DFT results

IrHf2Si2 [P4/mbm], (100) face, 12.4 Å thick layer; rev-vdW-DF2; WF: 4.13 eV
Al2Cu4Ag [I4/mmm], (100) face, 4.5 Å thick layer; HISS; WF: 4.19 eV
Nb2CSe2, carbon-site silicon in a sheet, substitution level 1/9; HISS (remark: doubtful: the cells may differ in a second way, such as a distortion that only some of them made, so their differences needn't come from the stated change); WF: 5.34 eV
Sc3Se [I-4], (110) face, 7.8 Å thick layer; HISS (remark: doubtful: the result may have an error that comes from the set-up or the analysis); WF: 2.71 eV
CoPt2Ni4 [R3m], (11-20) surface, 6.5 Å film; r2SCAN+rVV10; WF: 4.72 eV
YIr2B2 [Fddd], (010) surface, 4.6 Å film; mTASK; WF: 4.01 eV
ZrTi2C3 [I4/mmm], (110) surface, 8.9 Å film; DFT (PBEsol); WF: 4.19 eV
GaZnAg2Sc4 [R-3m], (11-20) face, 7.1 Å thick layer; SOGGA; WF: 3.84 eV
ordered InAs0.2Sb0.8 [R-3m], (11-20) face, 4.2 Å thick layer; HSE12s; WF: 4.62 eV
Rh4RuHf5 [P4/mmm], (110) face, 4.6 Å thick layer; HSE06 hybrid DFT; WF: 3.88 eV
InPd2Th2 [P4/mbm], (100) face, 7.8 Å thick layer; DFT (PBEsol); WF: 3.29 eV
Cu3Ni4Ti [I4/mmm], (100) face, 9.1 Å thick layer; HSE06 hybrid DFT; WF: 4.36 eV
Hf5C4N [I4/m], (100) face, 10.9 Å thick layer; HSE03 (remark: doubtful); WF: 3.42 eV
SnZnCoRh [F-43m], (110) face, 8.6 Å thick layer; HSE06 hybrid DFT (remark: doubtful); WF: 4.66 eV
PtRhGe2 [Pmn21], (010) face, 11.1 Å thick layer; HSE06 hybrid DFT; WF: 4.71 eV
Al2Zn4Ca [I4/mmm], (101) face, 12.3 Å thick layer; r2SCAN meta-GGA; WF: 4.45 eV
Ir3V [P63/mmc], (10-10) face, 9.4 Å thick layer; DFT (PBEsol); WF: 5.26 eV
AlPt2Ba2 [R-3m], (11-20) face, 4.4 Å thick layer; DFT (PBEsol); WF: 2.19 eV
L21 CuNi2Sb, (110) face, 4.2 Å thick layer; HSE12s+SOC; WF: 4.54 eV
Pd2IrLa3Mg3 [P-62m], (10-10) face, 13.0 Å thick layer; vdW-DF-C09; WF: 2.28 eV
ZnHfMg, (100) surface slab, ~8 Å thick, outermost Mg replaced by Ca; HSE06 hybrid DFT; WF: 3.27 eV
AlZn2Y4Mg [R-3m], (10-10) face, 4.4 Å thick layer; r2SCAN+D3(BJ)-ATM; WF: 3.26 eV
Co3W [I4/mmm], (100) face, 7.1 Å thick layer; DFT (PBEsol); WF: 4.91 eV
Cu7Pd3 [C2/m], (100) face, 6.4 Å thick layer; r2SCAN meta-GGA (remark: doubtful); WF: 4.41 eV
GeSeTe [Pmm2], atomically thin sheet, 5 layers thick; DFT-LDA (remark: doubtful); WF: 4.52 eV
RhMnZr2 [P4/mmm], (110) face, 11.3 Å thick layer; HISS (remark: doubtful); WF: 3.99 eV
InSc3Mg [Cmcm], (010) face, 10.3 Å thick layer; DFT (PBEsol); WF: 3.24 eV
ordered W0.5Mo0.5Ge, (11-20) surface slab, ~10 Å thick, outermost Ge replaced by As; DFT-LDA; WF: 4.51 eV
CuIr2O6 [P42/mnm], (100) face, 4.5 Å thick layer; DFT (PBEsol); WF: 6.24 eV
Co2TaTi [P4/mmm], (110) face, 4.0 Å thick layer; MS0; WF: 4.17 eV
Y2Hf2N3 [C2/m], (001) surface, 5.5 Å film; r2SCAN meta-GGA; WF: 3.67 eV
Pt2ScLaGe2 [P-3m1], (10-10) face, 7.6 Å thick layer; DFT (PBEsol); WF: 4.65 eV